Simulation summary

The (110) surface plane of La2Rh2Au (Cmmm) (11.4-Å-thick slab) was studied in BLYP, where its average DOS within approximately ±0.2 eV of the Fermi level equals 0.576 states/eV per atom.